Computed values

Calculations on a neutral Se-on-Hg antisite (Se_Hg) in Zn₂HgSe₂Te (P3m1, #156) (supercell size: 24 atoms, reference: pure elements) with r2SCAN+D3(BJ)+SOC (remark: doubtful: it includes the strain energy of another functional's geometry) yield a formation energy of 2.0 eV. Calculations on Al at the Ge position (Al_Ge) (site 2 of 2) in Ge₂Si₅C₅Sn₂ (R3m, #160) (1/6 substitution) with r2SCAN+rVV10 yield a density of states within about 0.4 eV of the Fermi level of 0.137 states/eV per atom. With HSE06, we obtain for the Mo₄W₅(100) surface (C2/m, #12) (4.7 Å slab) (remark: doubtful: it includes the strain energy of another functional's geometry) a surface energy of 4.3 J/m². Calculations on ordered Hf₁.₅Zr₁.₅In₄ (Amm2, #38) with vdW-DF3-opt1 yield a calculated band gap of 0.0 eV. Calculations on Fe at the Ni position (Fe_Ni) in K2NiF4-type NiRb₂F₄ (1/4 substitution) with r2SCAN+rVV10 yield a net spin moment of the cell of 2 μB and a largest spin moment on one atom of 3.499 μB. Calculations on RhIr₄ (I4/m, #87) with HSE06 yield a calculated band gap of 0.0 eV. With rMS-RPBEl, we obtain for a neutral Co-site vacancy (V_Co) (next to 5 Co and 7 Ni) in NiCo (Pmmn, #59) (Ni-rich environment, 24 atoms per supercell) (remark: doubtful: it includes the strain energy of another functional's geometry) a formation energy of 1.9 eV. With r2SCAN, we obtain for a neutral Cu vacancy (next to 7 Al and 3 Cu) in ZrCu5Al7 (C2) (26-atom cell) a mean outward shift of the defect site's first shell of neighbours of -0.040 Å and a largest shift of a host atom of 0.118 Å. Calculations on the Zn₂PtZr(110) surface (F4̄3m, #216) (6.7 Å slab) with HSE06 yield a calculated band gap of 0.0 eV. With N12-SX, we obtain for the SbAlTe₃(001) surface (P1̄, #2) (21.5 Å slab) an ionization potential of 4.4 eV. Calculations on plumbic oxide (Pnma, #62) with LDA (VWN) yield a density of states within about 0.4 eV of the Fermi level of 0.559 states/eV per atom. With AM05, we obtain for As substituting for Se (site 2 of 9) in a sheet of HfSn4SSe9 (1 in 18) (remark: doubtful) a work function of 5.7 eV.